- α-quartz SiO2(10-10) with 7.6 vicinal silanols per nm², reaction O-H* + AlMe3 → O-AlMe2* + CH4 (first ligand exchange), 1.31 nm² cell: transition-state theory on ωB97M-V//r2SCAN+rVV10 with a CCSD(T) cluster correction (remark: r2SCAN+rVV10 missed its lab check on barriers) log10 r (r in s⁻¹ per free site), from the gas phase at 1 Torr and 200 °C 4.5, log10 r (r in s⁻¹ per free site), from the gas phase at 1 Torr and 300 °C 3.6, log10 r (r in s⁻¹ per free site), from the gas phase at 1 Torr and 400 °C 2.9, log10 k_ads→TS (k in s⁻¹) at 100 °C 4.9, log10 k_ads→TS (k in s⁻¹) at 200 °C 6.5, log10 k_ads→TS (k in s⁻¹) at 300 °C 7.5